{"formula": "unsupported (211) nanosheet comprising 5 cationic layers of antipolar Pbca-ZrO2", "case": "indices based on a 10.1 × 5.3 × 5.1 Å unit cell, -1.5% in-plane biaxial strain, no adsorbates", "xc": "r2SCAN+rVV10", "remark": "not checked against measurements", "mean cation–anion bond length in cation layer 1 (numbered from the surface, average of the two faces) [Å]": 2.117, "mean cation–anion bond length in cation layer 2 (numbered from the surface, average of the two faces) [Å]": 2.138, "mean cation–anion bond length in cation layer 3 (numbered from the surface, average of the two faces) [Å]": 2.138}
{"formula": "freestanding Hf0.5Zr0.5O2 membrane with (111) faces and 3 cation layers, derived from the monoclinic P21/c polymorph", "case": "alternating planes of hafnium and zirconium, uptake of 4 H2O per 49 Å² cell on each face", "xc": "r2SCAN+rVV10", "remark": "not checked against measurements; sensitive to the arrangement of H", "layer-averaged bond length for cation layer 1 (layer 1 at the face with the higher vacuum level) [Å]": 2.135, "layer-averaged bond length for cation layer 2 (layer 1 at the face with the higher vacuum level) [Å]": 2.129, "layer-averaged bond length for cation layer 3 (layer 1 at the face with the higher vacuum level) [Å]": 2.135}